Calculated properties

OFR2 predicts that Ba2Ag2Pd2Sb3 (I-4m2) has an electronic DOS in a window of about ±0.2 eV centered on the Fermi energy of 0.208 states/eV per atom.